Simulation summary

We ran LAK on r²SCAN geometries on a Zn atom (bonded to 4 O at 1.92 to 2.02 Å) in reduced-density amorphous InGaZnO4 (ρ = 5.53 g cm⁻³) (defect-free, melt-quenched sample 6) (remark: such values missed their lab check; a learned potential made the glass) and found that its ⁶⁷Zn C_Q is 21.2 MHz.